First-principles data

Within ωB97M-V/SMD//B3LYP-D4 with 12 explicit outer waters, [Pb(NH₃)₂(H₂O)₃]²⁺(aq) (square pyramidal, singlet) is found to have a net IAO charge on the outer-sphere waters of 0.36 e.
Within ωB97M-V/SMD//B3LYP-D4 with 12 explicit outer waters, aqueous [Hf(C5H7NO4)(OH)2(H2O)2] (pentagonal bipyramidal, singlet, ligand bound by 1 amine N and 2 carboxyl O; ligand, in any protonation state: L-glutamate) is found to have a net IAO charge on the outer-sphere waters of -0.11 e.
Within ωB97M-V/SMD//B3LYP-D4 with 12 explicit outer waters, the aqueous [WO₃(C₂H₄NO₂)₂]²⁻ ion (octahedral, singlet, ligand bound by 2 amine N and 1 carboxyl O; ligand, in any protonation state: glycinate) is found to have a net IAO charge on the outer-sphere waters of -0.55 e.
aqueous [Co(C8H4O4)(H2O)5] (octahedral, quartet, ligand bound by 1 carboxyl O; ligand, in any protonation state: phthalate) was studied in ωB97M-V/SMD//B3LYP-D4 with 12 explicit outer waters, where its net IAO charge on the outer-sphere waters equals -0.03 e.
Within ωB97M-V/SMD//B3LYP-D4 with 12 explicit outer waters, aqueous [WF(OH)3(H2O)2] (octahedral, triplet) is found to have a net IAO charge on the outer-sphere waters of 0.10 e.
Within ωB97M-V/SMD//B3LYP-D4 with 12 explicit outer waters, [Mo(C₂O₄)(OH)₂(H₂O)₂] in aqueous solution (octahedral, triplet, ligand bound by 2 carboxyl O; ligand, in any protonation state: oxalate) is found to have a net IAO charge on the outer-sphere waters of 0.13 e.
aqueous [Ca(C3H3O4)(H2O)6]⁺ (dodecahedral, singlet, ligand bound by 2 carboxyl O, protonated at carboxyl O; ligand, in any protonation state: malonate) was studied in ωB97M-V/SMD//B3LYP-D4 with 12 explicit outer waters, where its net IAO charge on the outer-sphere waters equals 0.30 e.
Within ωB97M-V/SMD//B3LYP-D4 with 12 explicit outer waters, [Fe(C₇H₅O₂)(H₂O)₅]²⁺(aq) (octahedral, sextet, ligand bound by 1 carboxyl O; ligand, in any protonation state: benzoate) is found to have a net IAO charge on the outer-sphere waters of 0.76 e.
[Cd(H₃SiO₄)₂(H₂O)₄] in aqueous solution (octahedral, singlet, ligand bound by 2 O, protonated at O ×6; ligand, in any protonation state: silicate) was studied in ωB97M-V/SMD//B3LYP-D4 with 12 explicit outer waters, where its net IAO charge on the outer-sphere waters equals 0.10 e.
the aqueous [Si(C₃H₂O₄)₂(OH)₂]²⁻ ion (octahedral, singlet, ligand bound by 4 carboxyl O; ligand, in any protonation state: malonate) was studied in ωB97M-V/SMD//B3LYP-D4 with 12 explicit outer waters, where its net IAO charge on the outer-sphere waters equals -0.54 e.